Computed values

compound & symmetry & functional & remark & energy of mixing from Zn4S3Se and Cd4S3Se in the Cm structure [meV/atom] \\
\hline
Zn$_{2}$Cd$_{2}$S$_{3}$Se & No. 8 & PW91 & doubtful: it includes the strain energy of another functional's geometry & 26.85 \\